r²SCAN predicts that La3Tl4Sn2 [#12] has a mean distance from Tl to its 6 nearest neighbours of 3.122 Å.
r²SCAN gives La3Al3TlSn2 [Cm] a mean distance from Tl to its 6 nearest neighbours of 3.024 Å and a mean distance from Al to its 6 nearest neighbours of 2.976 Å.